## Ga3AlAs3N (space group Pmm2), constrained to the Ga3AlP3N lattice
HSE06 hybrid DFT results
remark: without LO-TO splitting
highest zone-center phonon: 575 cm⁻¹

## OsP4 (space group C2221)
HSE06 hybrid DFT results
density: 6.772 g/cm³
mean distance to the nearest neighbour: 2.203 Å
lattice constant a: 5.106 Å
lattice constant b: 10.61 Å
lattice constant c: 5.686 Å
mean distance from the Os site to its 6 nearest neighbours: 2.355 Å
experiment: OsP4 (r (CdP4 type), P21/c): density 6.78 g/cm³ (298 K, X-ray density)